{"formula": "Ti1 W7", "sg": "#123", "case": "neutral oxygen interstitial, Ti-rich case, periodic cell with 32 atoms", "xc": "r²SCAN", "formation enthalpy [eV]": -0.28}
{"formula": "Mo1 N4 Ti1 V2", "sg": "#156", "case": "neutral vacant molybdenum site, relative to the pure elements, supercell of 32 atoms", "xc": "r²SCAN", "formation enthalpy [eV]": 2.57}
{"formula": "F1 Sb1 Sr1 Zn1", "sg": "#129", "case": "neutral zinc on the antimony site, relative to the pure elements, supercell of 32 atoms", "xc": "LDA", "remark": "doubtful: it includes the strain energy of another functional's geometry", "formation enthalpy [eV]": 2.15}
{"formula": "ordered W0.5Mo0.5SSe0.5Te0.5", "sg": "#156", "case": "neutral vacant tellurium site (site 2 of 2), relative to the pure elements, supercell of 36 atoms", "xc": "r2SCAN+rVV10", "formation enthalpy [eV]": 1.52}
{"formula": "Au1 Ba6 Pd1 Pt2", "sg": "#146", "case": "neutral vacant barium site (site 2 of 2), relative to the pure elements, supercell of 30 atoms", "xc": "r²SCAN", "formation enthalpy [eV]": 2.51}
{"formula": "ordered AlAs0.75Sb0.25", "sg": "#24", "case": "neutral vacant aluminum site (next to 2 As and 2 Sb), relative to the pure elements, supercell of 32 atoms", "xc": "r²SCAN", "formation enthalpy [eV]": 3.36}
{"formula": "Cs2 K2 Sb2 Zn1", "sg": "#166", "case": "neutral vacant antimony site, relative to the pure elements, supercell of 28 atoms", "xc": "HSE", "remark": "doubtful: it includes the strain energy of another functional's geometry", "formation enthalpy [eV]": 2.62}
{"formula": "NaTi2O4", "sg": "Fd-3m", "case": "neutral Na vacancy, 28-atom cell, from the pure elements", "xc": "GGA-PBEsol", "formation enthalpy [eV]": 1.64}
{"formula": "C2 Ta1 V1", "sg": "#143", "case": "neutral vacant tantalum site (site 1 of 3), relative to the pure elements, supercell of 36 atoms", "xc": "r²SCAN", "formation enthalpy [eV]": 7.41}
{"formula": "Zn3 Zr2", "sg": "#127", "case": "neutral zinc on the zirconium site, Zr-rich case, periodic cell with 30 atoms", "xc": "r²SCAN", "formation enthalpy [eV]": 2.18}
{"formula": "Ag1 F5 Mg2", "sg": "#63", "case": "neutral vacant fluorine site (site 3 of 3), relative to the pure elements, supercell of 48 atoms", "xc": "HSE", "formation enthalpy [eV]": 5.08}
{"formula": "Fe1 Pt1 Rh2", "sg": "#123", "case": "neutral vacant iron site, relative to the pure elements, supercell of 32 atoms", "xc": "r2SCAN+rVV10", "formation enthalpy [eV]": 2.46}
{"formula": "Co1 P1 Ta4", "sg": "#124", "case": "neutral vacant cobalt site, relative to the pure elements, supercell of 24 atoms", "xc": "MACE-MPA-0 (machine-learned potential)", "formation enthalpy [eV]": 2.53}
{"formula": "Ag2 Cr3 S8 Ta1", "sg": "#10", "case": "neutral vacant chromium site (site 1 of 2), relative to the pure elements, supercell of 28 atoms", "xc": "r2SCAN+rVV10", "remark": "not the ground state; doubtful: it includes the strain energy of another functional's geometry", "formation enthalpy [eV]": 4.66}
{"formula": "Bi1 In2 Ni6 Sb1", "sg": "#187", "case": "neutral vacant indium site, relative to the pure elements, supercell of 30 atoms", "xc": "HSE", "remark": "doubtful: it includes the strain energy of another functional's geometry", "formation enthalpy [eV]": 3.21}
{"formula": "Ca1 Mn1 P2 Rh1", "sg": "#119", "case": "neutral manganese on the phosphorus site, relative to the pure elements, supercell of 25 atoms", "xc": "r²SCAN", "formation enthalpy [eV]": 0.91}